Simulation summary

[r2SCAN molecular dynamics] (101) face of low-cristobalite SiO2 carrying 4.9 F atoms per nm², recoil ejection of F from the surface, kick 25° from the outward normal at a random open azimuth to the F atom, which has 1 F-Si bond to the surface and is outermost, 1.63 nm² cell at 0 K, one trajectory after a recoil of 8.116 eV: m(F) within the atomic spheres at t = 7.41 fs = 0.00 μ_B, m(F) within the atomic spheres at t = 15.56 fs = 0.00 μ_B, m(F) within the atomic spheres at t = 26.57 fs = 0.49 μ_B, m(F) within the atomic spheres at t = 43.82 fs = 0.62 μ_B, m(F) within the atomic spheres at t = 61.56 fs = 0.62 μ_B